DFT results

* HfO2 (amorphous, 6.7 surface OH per nm²), surface Hf atom (bonded to 6 O, and to Cl of the adsorbate; 3.1 Å below the adsorbate-free surface's top heavy atom) beside intact adsorbed Si2Cl6, coverage 0.84 per nm²: r²SCAN ΔSCF on r²SCAN+rVV10 geometries (remark: its lab check passed, but had no case like this; one small patch, and a learned potential made the glass; its calibration, in a metal, may not carry over; at best metastable, as a reacted form is lower; less sure for a transition metal in a compound) Hf 4f7/2 binding energy (referenced to the vacuum level of the adsorbate-free surface, calibrated to one measured line) 21.07 eV